Computed values

We ran HSE06 on r2SCAN geometries on an O atom (bonded to 1 In and 2 Ga at 1.83 to 2.11 Å) in amorphous InGaO_x (In/Ga = 1/1) (defect-free, quenched sample 1) (remark: such values missed their lab check; a learned potential made the glass) and found that its C_Q (e²qQ/h) of ¹⁷O is 6.08 MHz.
When a kink in the [011]-directed step bounding the (100) terrace of Ni in No. 225 (unreconstructed, from the vicinal (11 -2 1) surface with kinks 7.3 Å apart and terraces 9.0 Å wide, for the Ni atom with 11 neighbours within 2.94 Å) is calculated with DFT-PBEsol, the displacement Δz from the ideal bulk site along the outward normal of the vicinal surface is 0.03 Å, the average bond length change relative to bulk is -0.6 %, the centroid of the occupied d-projected DOS with respect to E_F is -2.06 eV and the atomic magnetic moment is 0.65 Bohr magnetons.
We ran DFT-r2SCAN on an In atom (bonded to 5 O; 3.57 Å from the defect) at an O vacancy holding two H (charge +2; as one H on metal and a hydroxyl; the missing O was bonded to 2 In and 2 Ga; nearest metals Ga at 1.8 Å, Ga at 2.2 Å, In at 2.4 Å, In at 2.5 Å and Zn at 3.5 Å) in amorphous In-Ga-Zn oxide (In:Ga:Zn = 4:2:3) (remark: not checked against measurements; a learned potential made the glass; without the cell's charged background, about 0.2 eV higher per unit of positive charge; with the core hole its sign may differ) and found that its In 1s binding energy shift without final-state effects, relative to the In average in the defect-free film is -0.20 eV and its initial-state ΔBE(In 1s) vs. the same atom without the defect is -0.09 eV.
We ran binary-encounter-Bethe (BEB) theory on Hartree-Fock orbitals with an ωB97M-V threshold on gaseous GaF3 (name: gallium trifluoride) (remark: not checked against measurements; its ionization threshold is unsure) and found that its 200 eV total electron ionisation (EI) cross-section is 5.16 Å², its 500 eV total electron ionisation (EI) cross-section is 3.63 Å² and its 1000 eV total electron ionisation (EI) cross-section is 2.40 Å².